First-principles data

Lu12AsPS8 in Amm2 was studied in r²SCAN, where its mean bond length at the P site for 8-fold coordination equals 2.905 angstrom.
Mo6C2AsP in Amm2 was studied in r²SCAN, where its mean bond length at the P site for 8-fold coordination equals 2.534 angstrom.